## cleavage of the Si–H bond in SiH(SiH₃)₂-H (Si cluster model) by aqueous OH⁻, no further explicit waters, etchant at 1 mol/L, associative path
LC-ωPBE-D3(BJ)/SMD//B3LYP-D4 results
remark: this method missed its lab check; with so few waters the separated reactants lie too high, so the etchant seems too reactive
Gibbs energy barrier at 25 °C (largest rise from the reactants or any minimum reached first): 32.9 kJ/mol
log10 of the Eyring rate per bond in s⁻¹ (25 °C, 1 mol/L of etchant): 7.0

## wet-etch step in which aqueous OH⁻ breaks the Ge-H bond of SiGe (modeled as the cluster GeH(SiH₃)F-H), 3 additional explicit waters, etchant concentration 1 mol/L, associative mechanism, alternative to the lowest-energy path located
ωB97M-V/C-PCM//B3LYP-D4 results
remark: this method missed its lab check; rough, as a constrained structure stands in for a saddle; ωB97M-V's barriers for Ge and SiGe are far above those from measured etch rates
Gibbs energy barrier at 25 °C (largest rise from the reactants or any minimum reached first): 103.2 kJ/mol

## aqueous cleavage of the B-N bond of B(NH2)(OH)-NHB(NH2)2 (a cluster model of boron nitride) by acid hydrolysis with H3O⁺, 3 additional explicit waters, etchant concentration 1 mol/L, associative mechanism, alternative to the lowest-energy path located
ωB97M-V/SMD//B3LYP-D4 results
remark: this method missed its lab check
Gibbs energy barrier at 25 °C (largest rise from the reactants or any minimum reached first): 47.4 kJ/mol

## H₃PO₄-facilitated splitting of the Si–N linkage of Si(OH)₂F-NHSiH₃ (a molecular model of silicon nitride) by water in aqueous media, 3 additional explicit waters, etchant concentration 1 mol/L, associative mechanism, alternative to the lowest-energy path located
PBE0-D3(BJ)/SMD//B3LYP-D4 results
remark: this method missed its lab check; ωB97M-V's Si-N barriers are far below those from measured etch rates
Gibbs energy barrier at 25 °C (largest rise from the reactants or any minimum reached first): 49.1 kJ/mol

## oxidative attack by aqueous H₂O₂ on the Ge–H bond of the Ge model cluster GeH₂(GeH₃)-H, concerted oxidation with 3 additional explicit waters, etchant concentration 1 mol L⁻¹
PBE0-D3(BJ)/SMD//B3LYP-D4 results
remark: this method missed its lab check; B3LYP-D4 and ωB97M-V disagree, so the saddle may be misplaced; ωB97M-V's barriers for Ge and SiGe are far above those from measured etch rates
Gibbs energy barrier at 25 °C (largest rise from the reactants or any minimum reached first): 131.0 kJ/mol
log10 of the Eyring rate per bond in s⁻¹ (25 °C, 1 mol/L of etchant): -10.2

## the aqueous oxidation of the Ge-Si bond of GeH2(SiH3)-SiH3 (a cluster model of SiGe) by HO2⁻, 3 further explicit waters, etchant at 1 mol/L, multistep oxidation
LC-ωPBE-D3(BJ)/SMD//B3LYP-D4 results
remark: this method missed its lab check; ωB97M-V's barriers for Ge and SiGe are far above those from measured etch rates
Gibbs energy barrier at 25 °C (largest rise from the reactants or any minimum reached first): 68.6 kJ/mol
log10 of the Eyring rate per bond in s⁻¹ (25 °C, 1 mol/L of etchant): 0.8

## oxidative attack of HO₂⁻ on the Si–Si bond of the Si(SiH₃)(OH)F–SiH₃ cluster model of Si in water, stepwise oxidative pathway, 1 M etchant, 3 added explicit waters
r2SCAN-D4/SMD//B3LYP-D4 results
remark: this method missed its lab check
Gibbs energy barrier at 25 °C (largest rise from the reactants or any minimum reached first): 36.8 kJ/mol
log10 of the Eyring rate per bond in s⁻¹ (25 °C, 1 mol/L of etchant): 6.3

## Hf-O bond breaking by HBr(aq) in HfO₂ modeled as a Hf(OH)₃-OHf(OH)₃ cluster, 3 extra explicit H2O, [preassociated etchant] = 1 M, via initial coordination of the entering group to the metal
ωB97M-V/SMD//B3LYP-D4 results
remark: this method missed its lab check; the metal has fewer neighbors than in many solids, so may react far more easily than its film; the metal may hold too few waters; ωB97M-V's barriers on metals are below measured ones; forms with a further bridge, which can be much lower, were left out
Gibbs energy barrier at 25 °C (largest rise from the reactants or any minimum reached first): 58.7 kJ/mol
log10 of the Eyring rate per bond in s⁻¹ (25 °C, 1 mol/L of preassociated etchant): 2.5